DFT results

HISS predicts that an O vacancy with added H and F near the interface of amorphous Al2O3 on β-Ga2O3(-201) (z = 1.1 Å into amorphous Al₂O₃, with z = 0 at interface 1) (remark: one site in one model; a lower structure may be missing; its depth differs with its charge; not checked against measurements) has a passivation reaction energy (negative if exothermic) exchanging atoms with H2 molecules and F2 molecules (Fermi level at mid-gap of β-Ga2O3) of -6.51 eV and a passivation reaction energy (negative if exothermic) from HF (Fermi level at mid-gap of β-Ga2O3) of -3.47 eV.